formula  space group  system  method  result
Ba₂NiPtO₆  P3̄m1  -  HSE06  calculated energy band gap 2.49 eV
CaCoZn3  Cmcm  -  r²SCAN  net spin moment 0.00 μB/atom
Na2La2PaSe6  C2/m  -  r2SCAN+rVV10  unsigned on-site spin magnetic moment (Pa, w/ SOC) 0.87 μ_B; net spin magnetic moment including spin–orbit interaction 0.93 μB per formula unit
Sr₂AgSn  P4/mmm  tin-119 Mössbauer spectra  r²SCAN  Sn isomer shift relative to CaSnO₃ or SnO₂ 2.13 mm/s; Mössbauer quadrupole splitting of tin -1.48 mm/s; EFG Vzz (Sn) 17.9 ×10²¹ V/m²; quadrupole asymmetry parameter for tin 0.00